a Ge vacancy near the interface of SiO2 on Si0.75Ge0.25(001) strained to Si, 2.1 Å into the Si0.75Ge0.25 from interface 1, at a site bonded to 1 Ge + 3 Si by r2SCAN (remark: one site in one model; a metastable level in HSE06; a lower state of another sort isn't counted; the same calculation in HSE06 missed its lab check) -> (-1/-2) charge transition level above the VBM of Si₀.₇₅Ge₀.₂₅ 0.57 eV